HSE06 predicts that α-AgGaO2 has a net magnetic moment μ of 0.00 Bohr magnetons per atom.
r2SCAN gives BaScCl5 (C2/c, monoclinic) a net magnetic moment μ of 0.00 Bohr magnetons per atom.
r2SCAN gives Zr2Si (P-62m) a net magnetic moment μ of 0.00 Bohr magnetons per atom.
r2SCAN+rVV10 gives Zn3In2Se6 (Cm, monoclinic) a net magnetic moment μ of 0.00 Bohr magnetons per atom.
r2SCAN gives CaMoO4 (P4/nbm) a net magnetic moment μ of 0.00 Bohr magnetons per atom.
HSE06+D3 gives LiSrSb (Pnma, orthorhombic) a net magnetic moment μ of 0.00 Bohr magnetons per atom.
r2SCAN gives Pr5Pb2Bi2 (Cmce, orthorhombic) (remark: 4f moments left out; the magnetic order is undecided) a net magnetic moment μ of 0.09 Bohr magnetons per atom.
HSE06 gives CsLuCdTe3 (Cmcm) a net magnetic moment μ of 0.00 Bohr magnetons per atom.
r2SCAN gives FeAl2B2 (P4/mbm, tetragonal) (remark: the magnetic order is undecided) a net magnetic moment μ of 0.00 Bohr magnetons per atom.
r2SCAN predicts that Hf3AuC2 (P63/mmc, hexagonal) has a net magnetic moment μ of 0.00 Bohr magnetons per atom.
r2SCAN0 predicts that Ba16O15Se (Im-3m) has a net magnetic moment μ of 0.00 Bohr magnetons per atom.
r2SCAN predicts that Zr3Ti (Pm-3m, cubic) has a net magnetic moment μ of 0.00 Bohr magnetons per atom.